Computed values

Calculations on an O vacancy in amorphous InGaZnO4 (cooled at 270 K/ps) (168-atom sample no. 6) with DD-PBE0 (remark: a learned potential made the glass; not checked against measurements) yield a percolation threshold energy for long-range hopping above the most stable site, charge state +2 of 1.28 eV.